Simulation summary

r2SCAN+rVV10 gives PbCd₂Sm (P4/mmm, no. 123) a mass per unit volume of 9.69 g/cm³, an energy above the convex hull of competing phases of -12 meV per atom and a density of states at the Fermi level of 0.33 per eV per atom.

r2SCAN+rVV10 gives the (310) surface of Bi2GeO5 (Cmc21) a χ (semilocal DFT) of 3.84 eV and an ionisation energy I at the semilocal level of 6.79 eV.

r2SCAN meta-GGA predicts that A15 SnTa₃ has a shear modulus of elasticity of 38 GPa and a Young modulus of 106 GPa.

HSE06 hybrid DFT predicts that Ti₄ZrN₆ (Cmcm, no. 63) has a calculated Eg of 0.00 eV.